First-principles data

| Formula | Case | Theory | Remark | Bader charge of the reacting La atom at the transition state [e] | Bader charge of the reacting O atom at the transition state [e] | Bader charge of the reacting Hf atom at the transition state [e] | Bader charge of the reacting Cl atom at the transition state [e] |
|---|---|---|---|---|---|---|---|
| hydroxylated hexagonal La2O3(0001), with 10.0 OH per nm² | reaction HfCl4 → HfCl3* + Cl* at a full inhibitor layer of butanethiol (bound by BuSH + OH* → C4H9S* + H2O; 5.8 per nm²), less one molecule per cell,, 1.20 nm² cell | r²SCAN+rVV10 | other bonds change too; the inhibitors move aside, over an unknown barrier; the slab has a lower form; the surface has many forms, and lower ones may exist | 2.10 | -1.31 | 2.45 | -0.74 |